Calculated properties

According to PBEsol+DMFT, Hf2CoN (Cmcm) (-2.4% strain applied along the [010] axis) has a computed band gap of 0.00 eV.